polar orthorhombic (Pca21) Hf0.5Zr0.5O2 with Te on 3.12% of the cation sites, stress-free, one quasi-random Zr16Hf15TeO64 cell, single domain, axis 1 the long one and 3 along the polarization as counted from fluorite / DFT (LDA) (remark: not checked against measurements) / elastic constant C44: 91 GPa / elastic constant C55: 97 GPa / elastic constant C66: 133 GPa
Y-doped polar orthorhombic Hf0.5Zr0.5O2 (Pca2₁) with Y on 6.25% of cation sites and charge-compensating vacancies on 1.56% of O sites, cell and ions relaxed to zero stress, single Hf15Zr15Y2O63 SQS cell, single-domain state, 1 along the long axis, 3 along P measured from the fluorite phase / hybrid DFT (HSE06) (remark: not checked against measurements) / elastic constant C44: 88 GPa / elastic constant C55: 76 GPa / elastic constant C66: 114 GPa